{"formula": "CoAlSb (cobalt aluminum antimonide)", "sg": "#216", "xc": "DFT (r2SCAN)", "electron-phonon resistivity at 300 K [μΩ-cm]": 10.1}
{"formula": "LiAcSb2S", "sg": "#129", "xc": "r²SCAN+rVV10", "energy width of the hyperbolic regime [eV]": 2.26, "C* value in CIELAB colour space": 11, "lightness in CIE L*a*b* colour space": 82, "a* (CIE 1976 L*a*b*)": -4, "b* color value (+ yellow, − blue)": 11, "minimum plasma frequency over polarization directions [eV]": 1.42}
{"formula": "Be2ZrN2", "sg": "P-3m1", "xc": "r²SCAN+rVV10", "E_f [eV per atom]": -1.27}
{"formula": "Cd3TeO6", "sg": "#148", "xc": "r²SCAN+rVV10", "effective hole mass mh* along the direction of largest mass [mₑ]": 3.55, "VB1–VB2 splitting at the VBM [eV]": 0.17, "minimum energy separation to the next conduction band for states near the CBM [eV]": 3.23, "minimum energy spacing between the highest and second-highest valence bands near the band edge [eV]": 0.00, "energy separation between the CBM and the opposite-spin conduction band edge [eV]": 0.00, "depth of the highest opposite-spin valence state below the valence band maximum [eV]": 0.00}